| Formula | Space group | System | Functional | Remark | Result |
|---|---|---|---|---|---|
| monoclinic Ga2In3Sc3N8 | P2/m, No. 10 | neutral In monovacancy (VIn) (site 2 of 2), 32-atom cell | N12 | doubtful: the moment doesn't fit the electron count, so bands are partly filled on this k-mesh | total magnetic moment per cell 2.337 μ_B; maximum spin magnetic moment on a single atom 0.230 μ_B |
| wolframite-type WMgO4 | P2/c, No. 13 | Mg-site Cu (CuMg), 25% Cu | PBEsol | - | total magnetic moment per cell 1 μ_B; maximum spin magnetic moment on a single atom 0.630 μ_B |
| N5S5Cl | C2/c | C substituting for N (site 1 of 3), 1 in 20 | LDA | - | total magnetic moment per cell 0.993 μ_B; maximum spin magnetic moment on a single atom 0.147 μ_B |
| trigonal HgCd2MgS4 | P3m1, No. 156 | neutral Mg monovacancy (VMg), 32-atom cell | HSE06 | doubtful | total magnetic moment per cell 1.999 μ_B |
| PbIn2F4 | - | neutral Pb monovacancy (VPb) in a sheet, 28-atom cell | r2SCAN | doubtful | total magnetic moment per cell 0.000 μ_B |
| monoclinic Al5InAs6 | C2, No. 5 | neutral As monovacancy (VAs) (next to 3 Al and 1 In), 48-atom cell | PBEsol | - | total magnetic moment per cell 1 μ_B; maximum spin magnetic moment on a single atom 0.080 μ_B |
| monoclinic FeRbSe2 | C2/c, No. 15 | neutral Rb monovacancy (VRb), 32-atom cell | HSE06 | doubtful | total magnetic moment per cell 0.494 μ_B; maximum spin magnetic moment on a single atom 3.632 μ_B |
| orthorhombic CuGeO3 | Pmma, No. 51 | Cu-site Mg (MgCu), 25% Mg | LDA+U | not the ground state; doubtful | total magnetic moment per cell 1 μ_B; maximum spin magnetic moment on a single atom 0.732 μ_B |